Calculated properties

Crystal & Space group & Functional & Volume [A^3/atom] \\
\hline
ordered Zn$_{0.5}$Cd$_{0.5}$Se & Cmmm & PBEsol & 26.5 \\